1. Mn$_{4}$Fe$_{2}$GeSi (P-4m2): r2SCAN meta-GGA (remark: metallic, and in good metals electrons carry most of the heat) bulk over shear modulus 1.72, longitudinal sound speed 5.28 km/s, transverse sound speed 3.02 km/s, mean sound speed 3.36 km/s, Debye temperature 432 K, minimum lattice thermal conductivity 1.2 W/(m K)
2. Rh$_{5}$Pt$_{6}$Zn (Immm): r2SCAN meta-GGA magnetisation 0.23 T, spin polarisation at Fermi level 3 %
3. Mg2ScUO6 (R3): r2SCAN+U volume 11.9 Å³ per atom
4. Al$_{2}$SiTe (I-42d): r2SCAN+rVV10 field gradient Vzz (Te) -2.01 ×10²¹ V/m², field gradient's asymmetry (Te) 0.00
5. Ba$_{2}$ZnSb (Amm2): r2SCAN+rVV10 resistivity times mean free path along worst axis 193 ×10⁻¹⁶ Ω m², spin polarisation of current 9 %
6. C$_{9}$H$_{10}$AgClN$_{6}$O$_{4}$ (P-1): r2SCAN meta-GGA r2SCAN gap without the coupling 2.32 eV
7. stannite Cu2HgGeS4 (I-42m): r2SCAN meta-GGA quadrupole coupling size (Ge) 5.13 MHz, highest NQR line (Ge) 0.855 MHz, field gradient Vzz (S) 11.1 ×10²¹ V/m², field gradient's asymmetry (S) 0.51, quadrupole coupling size (S) 18.6 MHz, highest NQR line (S) 9.69 MHz
8. V$_{4}$W$_{5}$ (C2/m): r2SCAN meta-GGA states at Fermi level with spin-orbit coupling 0.67 per eV per atom, cohesive energy with spin-orbit coupling 6.36 eV/atom